First-principles data

- Pd4LaGe2 (001) surface in P42/mnm, 7.9 Å film: r2SCAN meta-GGA mean distance to the nearest neighbour 2.577 Å, distance between the film's outermost nuclei 6.106 Å, shortest distance between two atoms 2.486 Å